Crystal, Symmetry, Case, Method, Remark, "E_a for diffusion, equilibrium c_v, Mo-rich [eV]", "E_a for diffusion, equilibrium c_v, N-rich [eV]"
orthorhombic MoN, "Pnma, orthorhombic", "vacancy-mediated Rh diffusion, Mo-site substitution plus Mo vacancy, b < c < a cell convention, element-rich limits at the elemental phases or spontaneous vacancy onset, ignoring other compounds", r²SCAN, "this method missed its lab check; the perfect host can distort, which makes this less sure; diffusion in real samples may be far faster", 3.19, 2.16